optB88-vdW//rev-vdW-DF2 run on the reaction CH3CH(C)NC(CH3)NCH(CH)CH3* → CH3CH(C)NC(CH3)N* + CH3CHCH* on Co(0001) (remark: not checked against measurements) finished: ΔE of reaction with adsorbates at infinite separation = -0.44 eV
r²SCAN+rVV10//rev-vdW-DF2 run on MoNF3* dissociation to MoNF2* and F* on the Mo/N termination of β-Mo2N(001) (remark: this method puts whole depositions too far uphill) finished: ΔE of reaction with adsorbates at infinite separation = 0.60 eV
HSE06-D3(BJ)//r²SCAN+rVV10 run on otherwise chlorine-covered silicon (001)-(2×1) surface with SB steps in the rebonded configuration, reaction CH3* + H* → CH4(g) (recombinative desorption) at two neighbouring rebonded atoms at a step's foot (Si-CH3 and Si-H), slab model with a 4.73 nm² lateral cell (remark: not checked against measurements; a state with two lone dangling bonds may have a lower, spin-polarized form) finished: ΔE to the non-interacting products (reaction energy) = 2.22 eV, energy of reaction to the adsorbed products (desorption not included) = 2.05 eV, energy required to desorb the gaseous product = 0.17 eV
rev-vdW-DF2 run on reaction Mo(CH2CHCH2)Cp(CO)* → MoCp(CO)* + CH2CHCH2* on Mo(110) (remark: this method puts whole depositions too far uphill; close to its periodic image, so may depend on the cell's size) finished: ΔE of reaction with adsorbates at infinite separation = -0.55 eV
r²SCAN+rVV10//rev-vdW-DF2 run on CHOH(ads) → CH(ads) + OH(ads) on Cu(111) (remark: not checked against measurements) finished: ΔE of reaction with adsorbates at infinite separation = -0.48 eV
r²SCAN+rVV10//rev-vdW-DF2 run on dissociation of adsorbed CH2C(O)O into adsorbed CHC(O)O and H on Ru(10-11) (remark: not checked against measurements) finished: ΔE of reaction with adsorbates at infinite separation = 0.12 eV
rev-vdW-DF2 run on the reaction POF3* → PF3* + O* on Rh(211) (remark: not checked against measurements) finished: ΔE of reaction with adsorbates at infinite separation = -0.56 eV
rev-vdW-DF2//r²SCAN+rVV10 run on Cu2O(100) slab with 5.6 bridge-bonded OH per nm² (native Cu oxide model), reaction C3H9OSi* + H2O → C3H10OSi + OH* at a full inhibitor layer of (dimethylamino)trimethylsilane (bound by SiMe3(NMe2) + H* → SiC3H9* + C2H7N; 2.8 per nm²), 1.43 nm² of surface per supercell (remark: r2SCAN+rVV10 missed its lab check on layers' densities and losses; the gaseous product is hardly bound there) finished: reaction energy with the products still adsorbed, referenced to the separated reactants = 0.45 eV
PBE0-D3(BJ) on r²SCAN+rVV10 geometries run on GeO2 in the amorphous state, reaction Ge-O + HF → Ge-F + H-O of one molecule with one Ge-O bond, lowest-lying among such bonds considered (remark: the same calculation in r2SCAN+rVV10 missed its lab check on reaction energies; a learned potential made the glass) finished: reaction energy relative to the gas-phase molecule and the pristine glass (negative = exothermic) = -0.83 eV
optB88-vdW//rev-vdW-DF2 run on elementary step CHCCHC* + O* → CCHCC* + OH* on Ir(211) (remark: not checked against measurements) finished: ΔE of reaction with adsorbates at infinite separation = 0.45 eV
optB88-vdW//rev-vdW-DF2 run on the reaction CH3C(CH3)N* → CH3C(CH2)N* + H* on Al-terminated θ-CuAl2(001) (remark: not checked against measurements) finished: ΔE of reaction with adsorbates at infinite separation = 0.16 eV
RPBE//rev-vdW-DF2 run on reaction Ta((CH3)3CNH)(NH)* → Ta((CH3)3CNH)N* + H* on N-terminated ε-TaN(10-11) (remark: this method puts whole depositions too far uphill) finished: ΔE of reaction with adsorbates at infinite separation = -0.52 eV
RPBE//rev-vdW-DF2 run on CH3NH2* -> CH3NH* + H* on RhSi(011) with the MnP structure, Si-terminated, in the b < a < c setting (remark: not checked against measurements) finished: ΔE of reaction with adsorbates at infinite separation = 0.00 eV
rev-vdW-DF2//r²SCAN+rVV10 run on clean tungsten (110) surface, reaction [C2H5O]* + Hf(MeCp)2Me(OMe) → Me* + [C2H5O]Hf(MeCp)2(OMe) (Hf(MeCp)2Me(OMe) = methoxo(methyl)bis(methylcyclopentadienyl)hafnium) at a full inhibitor layer of ethanol (bound by EtOH → C2H5O* + ½ H2; 6.7 per nm²), less one molecule per cell,, 1.48 nm² of surface per supercell (remark: not checked against measurements; the reference layer relaxed to a lower form) finished: reaction energy with the products still adsorbed, referenced to the separated reactants = -0.57 eV, ΔEr for non-interacting reactants going to non-interacting products = -0.21 eV
r²SCAN+rVV10 run on amorphous Al2O3 with 7.2 OH per nm², reaction O-H* + MoCl5 → O-MoCl4* + HCl at a full inhibitor layer of aniline (bound by aniline + OH* → C6H6N* + H2O; 4.5 per nm²), less one molecule per cell,, 1.11 nm² cell (remark: not checked against measurements; a surface atom is drawn up, over an unknown barrier; one patch of a glass that a learned potential made; the slab has a lower form) finished: reaction energy with the products still adsorbed, referenced to the separated reactants = 0.75 eV, ΔEr for non-interacting reactants going to non-interacting products = 0.59 eV
r²SCAN+rVV10 run on otherwise clean Si(111)2×2 with adatoms, reaction CH3* + H* → CH4(g) (recombinative desorption) at an adatom and the nearest rest atom (Si-CH3 and Ge-H), slab model with a 1.54 nm² lateral cell (remark: not checked against measurements) finished: ΔE to the non-interacting products (reaction energy) = 1.08 eV, energy of reaction to the adsorbed products (desorption not included) = 0.99 eV, energy required to desorb the gaseous product = 0.09 eV
r²SCAN+rVV10//rev-vdW-DF2 run on reaction Ni(Cp)* → Ni* + (Cp)* on Ni(111) (remark: this method puts whole depositions too far uphill) finished: ΔE of reaction with adsorbates at infinite separation = 0.18 eV
RPBE//rev-vdW-DF2 run on hydrogen transfer from adsorbed CH3C to the Si-terminated HfSi(210) surface (b < c < a setting) to form adsorbed CH2C (remark: not checked against measurements) finished: ΔE of reaction with adsorbates at infinite separation = 0.30 eV
RPBE//r²SCAN+rVV10 run on hydroxylated β-Ga2O3(010) with 5.8 terminal and 5.8 bridging OH/nm², reaction O-H* + (O)2GaEt* → (O)3Ga* + C2H6 (later ligand exchange; following O-H* + GaEt3 → O-GaEt2* + C2H6 and then O-H* + O-GaEt2* → (O)2GaEt* + C2H6; the grafted Ga is bonded to two O and two OH of the surface), slab model with a 1.37 nm² lateral cell (remark: not checked against measurements) finished: ΔE to the non-interacting products (reaction energy) = -0.02 eV, energy of reaction to the adsorbed products (desorption not included) = 0.28 eV, energy required to desorb the gaseous product = -0.30 eV
rev-vdW-DF2//r²SCAN+rVV10 run on a-Si3N4 with 4.3 NH2/nm² and 4.3 NH/nm², reaction [C2H2N3]* + MoO2Cl2 → Cl* + [C2H2N3]MoO2Cl at a full inhibitor layer of 1,2,4-triazole (bound by triazole + NH2* → C2H2N3* + NH3; 3.4 per nm²), 1.16 nm² of surface per supercell (remark: not checked against measurements; its edge-sharing tetrahedra may be unusually reactive; one patch of a glass that a learned potential made; the slab has a lower form) finished: reaction energy with the products still adsorbed, referenced to the separated reactants = -0.52 eV, ΔEr for non-interacting reactants going to non-interacting products = 0.39 eV
rev-vdW-DF2//r²SCAN+rVV10 run on clean (100) surface of TiN, reaction Mo(NtBu)2(NMe2)2 → Mo(NtBu)2(NMe2)* + NMe2* (Mo(NtBu)2(NMe2)2 = bis(tert-butylimido)bis(dimethylamido)molybdenum) at a full inhibitor layer of butanal (bound by butanal → C4H7O* + ½ H2; 5.6 per nm²), less one molecule per cell,, 1.78 nm² of surface per supercell (remark: not checked against measurements; a product has no bond to the surface, and might desorb) finished: reaction energy with the products still adsorbed, referenced to the separated reactants = 0.69 eV
rev-vdW-DF2//r²SCAN+rVV10 run on Re(0001) with a terrace F coverage of 1.0 nm⁻², etch step *ReO3 + *F → ReO3F(g) (the Re is an adatom, and takes F from the terrace), periodic surface cell, 1.05 nm² in area (remark: not checked against measurements; the product is barely a minimum) finished: ΔE_rxn before desorption of the products = 0.79 eV, E_des(product) = 1.82 eV
rev-vdW-DF2 run on the reaction P2* → 2 P* on Si-terminated Mo3Si(110) (remark: not checked against measurements; a bond is so stretched that an adsorbate may be little more than its pieces) finished: ΔE of reaction with adsorbates at infinite separation = -0.24 eV
RPBE//rev-vdW-DF2 run on surface dissociation step CH3CH(CH3)NCHCHNC(CH2)CH3* + * → CH3CH(CH3)NCHCHNC(CH)CH3* + H* on Al/Ni-terminated NiAl(110) (remark: not checked against measurements) finished: ΔE of reaction with adsorbates at infinite separation = 0.05 eV
RPBE//rev-vdW-DF2 run on adsorbed NH3 + adsorbed I → adsorbed NH2 + adsorbed HI on Si-terminated TaSi2(10-12) (remark: not checked against measurements; the surface itself rearranges) finished: ΔE of reaction with adsorbates at infinite separation = 0.75 eV
RPBE//rev-vdW-DF2 run on dissociation of adsorbed SiCl2F2 into SiClF2* and Cl* on Si-terminated NbSi2(10-12) (remark: not checked against measurements) finished: ΔE of reaction with adsorbates at infinite separation = -0.49 eV
r²SCAN+rVV10//rev-vdW-DF2 run on reaction cyclo[CH2CHCHCHCHCH]* → C6H6* + H* on Si-terminated tetragonal WSi2(112) (remark: not checked against measurements) finished: ΔE of reaction with adsorbates at infinite separation = -0.30 eV
RPBE//rev-vdW-DF2 run on reaction Si2* → 2 Si* on Si-terminated NiSi2(111) (remark: not checked against measurements; an adsorbate's atoms are at most weakly bonded to each other) finished: ΔE of reaction with adsorbates at infinite separation = -0.86 eV
rev-vdW-DF2//r²SCAN+rVV10 run on LaF3(0001) facet, ligand transfer F* + TiCl4 → Cl* + TiFCl3, which hands Cl to a top La atom (originally bonded to 9 F), periodic surface cell, 1.33 nm² in area (remark: not checked against measurements; other bonds change too) finished: energy change of reaction, separated reactants to products after desorption = -0.31 eV, ΔE from separated reactants to adsorbed products, prior to desorption = -1.25 eV, E_des(product) = 0.94 eV
r²SCAN+rVV10 run on HfAl2O5 in the amorphous state, reaction Hf-O + H2O → Hf-OH + H-O of one molecule with one Hf-O bond, for cleavage of one typical Hf–O bond of length 2.08 Å, Hf center bound to 7 O, departing O bound to 1 Al and 3 Hf, angles at O of 100°, 100° and 115° to the bond (remark: this method missed its lab check on reaction energies; a learned potential made the glass; other bonds change too; the search is unsure in glasses with a metal; the molecule falls apart with no barrier; the attacked bond doesn't fully break) finished: reaction energy relative to the gas-phase molecule and the pristine glass (negative = exothermic) = -0.13 eV
rev-vdW-DF2//r²SCAN+rVV10 run on amorphous SiO2 with a surface OH concentration of 4.1 per nm², reaction O-H* + O-WF5* → (O)2WF4* + HF (later ligand exchange; following O-H* + WF6 → O-WF5* + HF; the grafted W is bonded to one O of the surface), slab model with a 1.45 nm² lateral cell (remark: not checked against measurements; one patch of a glass that a learned potential made) finished: ΔE to the non-interacting products (reaction energy) = 0.74 eV, reaction energy to the separated products at the best site found = 0.70 eV, energy of reaction to the adsorbed products (desorption not included) = 0.42 eV, energy required to desorb the gaseous product = 0.31 eV
rev-vdW-DF2 run on the reaction SiHOC(CH3)(CHC(CH3)(O))* → SiOC(CH3)(CHC(CH3)(O))* + H* on Ru/Si-terminated CsCl-type RuSi(110) (remark: not checked against measurements) finished: ΔE of reaction with adsorbates at infinite separation = 0.38 eV